DFT results

Formula	Symmetry	System	Functional	Remark	Result
MgZnO2	Pmc21	P on Mg's site, an ordered alloy	HSE06 hybrid DFT	this charge state isn't settled	distance from the P atom to its nearest neighbour, O (charge +3) 1.55 Å; displacement of the P atom from the lattice site (charge +3) 0.06 Å; distance from the P atom to its nearest neighbour, O (charge +2) 1.55 Å; displacement of the P atom from the lattice site (charge +2) 0.06 Å; distance from the P atom to its nearest neighbour, O (charge +1) 1.63 Å; displacement of the P atom from the lattice site (charge +1) 0.10 Å
β-Si3N4(0001) slab with 6.0 NH2 and 6.0 NH surface sites per nm²	-	reaction N-ZrCl2(NH2)* + NH3 → N-ZrCl(NH2)2* + HCl (co-reactant's ligand exchange; following N-H* + ZrCl4 → N-ZrCl3* + HCl and then N-ZrCl3* + NH3 → N-ZrCl2(NH2)* + HCl; the grafted Zr is bonded to one N and three NH2 of the surface), A_cell = 1.50 nm²	transition-state theory on RPBE//r2SCAN+rVV10	r2SCAN+rVV10 missed its lab check on barriers; the products lie above the transition state	log10 of the rate of crossing the barrier in s⁻¹ (from the gas at 1 Torr, per free site, 100 °C) -13.3; log10 of the rate of crossing the barrier in s⁻¹ (from the gas at 1 Torr, per free site, 200 °C) -10.1; log10 of the rate of crossing the barrier in s⁻¹ (from the gas at 1 Torr, per free site, 300 °C) -8.0; log10 of the rate of crossing the barrier in s⁻¹ (from the gas at 1 Torr, per free site, 400 °C) -6.6; log10 of the rate constant of crossing the barrier in s⁻¹ (from the adsorbed state, 100 °C) -6.4; log10 of the rate constant of crossing the barrier in s⁻¹ (from the adsorbed state, 200 °C) -2.7
GaF3(01-12) at its fivefold site	-	ligand transfer F* + BCl3 → Cl* + BFCl2, which hands Cl to a top Ga atom (originally bonded to 5 F; already with 2 Cl in place of as many F), 2.01 nm² cell	rev-vdW-DF2//r2SCAN+rVV10	r2SCAN+rVV10 missed its lab check on barriers; a higher saddle may lie on the way; other bonds change too; the saddle covers only part of the step	reverse barrier (from the adsorbed products) 1.49 eV
the reaction CH3CH* → CH3* + CH* on Al/Ru-terminated RuAl(110)	-	-	optB88-vdW//rev-vdW-DF2	not checked against measurements	reaction energy (each species adsorbed separately) -0.22 eV
bare amorphous InGaZnO4	-	band of the symmetric Zn-O stretch of O bonded to Al and two Zn (one mode per cell) at the reacting site after the step AlMe2* → AlMe* + Me* (earlier: AlMe3 monomer dissociates at its bond to Me), 1.2 nm² cell	DFT (PBEsol)	not checked against measurements; one small patch, and a learned potential made the glass; the product may have lower forms; less sure, as it couples to atoms that were held; rough, from few k-points	infrared intensity (per cell, summed over both in-plane directions) 22 km/mol
the aqueous oxidation of the Si-Si bond of SiF3-Si(GeH3)3 (a cluster model of SiGe) by H2O2	-	3 further explicit waters, etchant at 1 mol/L, multistep oxidation	ωB97M-V/SMD//B3LYP-D4	this method missed its lab check; the change with temperature is unreliable	Gibbs energy barrier at 80 °C (largest rise from the reactants or any minimum reached first) 79.4 kJ/mol; log10 of the Eyring rate per bond in s⁻¹ (80 °C, 1 mol/L of etchant) 1.1
bare Ti(0001) surface	-	ordered monolayer of the carboxylic acid C13H26O2 (R-COOH → RCOO* + ½ H2, R = dodecyl), Γ = 3.85 molecules nm⁻², 2/cell	rev-vdW-DF2	this kind of calculation missed its lab check; r2SCAN+rVV10's magnetism here may be an artefact; such changes were mostly too negative; a carboxylate has bent over, and binds through its carbon too; without spin, though the layer may be magnetic	change in work function on coating -1.44 eV
Si(100)-(2×1), with one Cl on each dimer atom	-	C atom (in C4H11N; bonded to 3 H and C; one of 3 alike) of reacted tBuNH2 (bonded to the surface, from which Cl came loose), coverage 0.85 per nm²	PBEsol ΔSCF on r2SCAN+rVV10 geometries	other products may be lower	core-level C 1s binding energy (from the vacuum level of the adsorbate-free surface, calibrated to one measured line) 290.24 eV
freestanding (10-10)-oriented film of wurtzite AlN (P63mc, 6 cation layers thick)	-	p(3×2), clean surfaces, 1 Sc on Al sites per 92 Å², dopants one cation layer below the surface	PBEsol on r2SCAN+rVV10 geometries	not checked against measurements	solution energy (taking up rock-salt ScN and giving off wurtzite AlN) 1.132 eV per Sc; change on doping in the vacuum-level step (face near the dopants minus far face) -0.11 eV
a shorted capacitor of tetragonal (P4mm) BaTiO3 (001) between Co-ended CoAl(001) electrodes	-	17 cation planes thick, ending in TiO2, CsCl-type CoAl strained to fit the film, abrupt single-domain model	self-consistent HSE06 on r2SCAN+rVV10 geometries	the same calculation in HSE06 missed its lab check; carriers spilled into the film in r2SCAN+rVV10, so barriers and fields reflect a pinned band edge, not the interface; a hybrid is unreliable in the metal	electron barrier (interface that the polarization points away from) 1.09 eV; electron barrier (interface that the polarization points toward) 0.38 eV; hole barrier (interface that the polarization points away from) 2.23 eV; hole barrier (interface that the polarization points toward) 2.94 eV
acid-base equilibrium Cd(C5H7O2)(H2O)5⁺ = Cd(C5H7O2)(OH)(H2O)2⁰ + 2 H2O + H⁺ in aqueous medium	-	ligand, in any protonation state: acetylacetonate	LC-ωPBE-D3(BJ)/SMD//B3LYP-D4 with no outer waters and a literature proton hydration energy	the same calculation in ωB97M-V/SMD missed its lab check; the method's mean absolute error on like measurements is 4.1 log units	pKa at 25 °C 7.7
amorphous indium gallium oxide with an atomic In:Ga ratio of 1:5	-	O atom (bonded to 3 Ga; 3.31 Å from the defect) at an O vacancy (charge 0; the missing O was bonded to 1 In and 2 Ga; nearest metals Ga at 1.4 Å, In at 1.7 Å, Ga at 2.6 Å, Ga at 3.5 Å and Ga at 3.5 Å)	LAK on r2SCAN geometries	such values missed their lab check; a learned potential made the glass; includes a lasting rearrangement of the glass	quadrupole coupling C_Q of ¹⁷O 4.64 MHz